non-crystalline As–Te–Se (26 at.% As, 33 at.% Te and 41 at.% Se) by r²SCAN+rVV10 (remark: a learned potential made the glass) → density 4.906 g/cm³, Young's modulus 16.1 GPa, mean coordination 2.32, mean bond length 2.552 Å, formation energy 0.0419 eV/atom